Crystal & Symmetry & System & Method & Remark & Result \\
\hline
orthorhombic RbCu$_{2}$I$_{3}$ & Pnma & (100) facet, 13.9 Å thin film & DFT (r2SCAN) & - & ionization potential (IP) 4.57 eV \\
tetragonal Zr$_{2}$Si & I4/mcm & vanadium at the Zr position, 1/16 substitution & DFT (r2SCAN) & - & electronic density of states near the Fermi level (within about 0.4 eV) 0.519 states/eV per atom \\
monoclinic Hf$_{2}$NbTe$_{6}$ & C2/m & - & r2SCAN+D3(BJ) & - & mean interlayer distance 6.989 Å \\
trigonal RaCa$_{2}$Sb$_{2}$ & P$\bar{3}$m1 & Te at the Sb position, 1/12 substitution & DFT (r2SCAN) & doubtful & M$_{tot}$ per cell 0.273 μ_B; largest on-site spin moment 0.008 μ_B \\
cubic Ca$_{2}$AuAg & Fm$\bar{3}$m & Pb at the Au position, 1/8 substitution & r2SCAN+SOC & doubtful & energy of substitution 0.08 eV \\
orthorhombic Zr$_{8}$Cr$_{2}$FePt & C222 & - & optPBE-vdW & doubtful: it includes the strain energy of another functional's geometry & alloy formation enthalpy from the C222 parent compounds Zr$_{8}$Fe$_{3}$Pt and Zr$_{8}$Cr$_{3}$Pt -0.837 meV/atom \\
tetragonal Ca$_{2}$Pt$_{3}$ZnSi$_{4}$ & P$\bar{4}$m2 & neutral Si interstitial, supercell of 40 atoms & DFT (r2SCAN) & - & electronic density of states near the Fermi level (within about 0.4 eV) 0.343 states/eV per atom \\
tetragonal Zn$_{2}$OSe & I$\bar{4}$2d & (110) facet, 3.6 Å thin film & hybrid DFT (HSE06) & - & computed E$_{g}$ (direct) 3.777 eV \\